DFT results

a-Si3N4, Br_N by DFT-HSE06 (remark: this method failed its lab check in oxides; a learned potential made the glass; the carrier often lies away from the defect) → standard deviation of the (+1/0) charge transition level above the VBM across sites 0.66 eV